Computed values

H at an interstitial site in amorphous InGaZnO<sub>4</sub> formed by cooling at 3 K/ps, S6 (168-atom structural model) by HSE06 + transition-state theory with r²SCAN prefactors (remark: a learned potential made the glass; the activation energy is too high, to judge by measurements) => log10(D [cm²/s]) (q = +1, T = 100 °C) -19.2, log10(D [cm²/s]) (q = +1, T = 200 °C) -15.4, log10(D [cm²/s]) (q = +1, T = 300 °C) -13.0, log10(D [cm²/s]) (q = +1, T = 400 °C) -11.3
a-In-Ga-Zn-O (In:Ga:Zn = 10:1:1) containing an H_i defect, S5 (177-atom structural model) by HSE06 + transition-state theory with r²SCAN prefactors (remark: a learned potential made the glass; the activation energy is too high, to judge by measurements) => log10(D [cm²/s]) (q = +1, T = 100 °C) -18.5, log10(D [cm²/s]) (q = +1, T = 200 °C) -14.8, log10(D [cm²/s]) (q = +1, T = 300 °C) -12.4, log10(D [cm²/s]) (q = +1, T = 400 °C) -10.7
V_O in a-In-Ga-Zn-O (In:Ga:Zn = 2:1:1), S4 (171-atom structural model) by r²SCAN + transition-state theory (remark: a learned potential made the glass; not checked against measurements; corrected for the glass's own relaxation) => trap-limited defect diffusivity at 100 °C as log10(D in cm²/s), E<sub>F</sub> at the CBM, trapping in charge state 0 -17.0, trap-limited defect diffusivity at 200 °C as log10(D in cm²/s), E<sub>F</sub> at the CBM, trapping in charge state 0 -13.8, trap-limited defect diffusivity at 300 °C as log10(D in cm²/s), E<sub>F</sub> at the CBM, trapping in charge state 0 -11.7, trap-limited defect diffusivity at 400 °C as log10(D in cm²/s), E<sub>F</sub> at the CBM, trapping in charge state 0 -10.3
hydrogen interstitial defect in a-Ga-Zn-O, Ga/Zn = 1/2, mean of the samples by HSE06 + transition-state theory with r²SCAN prefactors (remark: a learned potential made the glass; the activation energy is too high, to judge by measurements) => trap-limited defect diffusivity at 100 °C as log10(D in cm²/s), E<sub>F</sub> at the CBM, trapping in charge state -1 -18.8, trap-limited defect diffusivity at 200 °C as log10(D in cm²/s), E<sub>F</sub> at the CBM, trapping in charge state -1 -15.2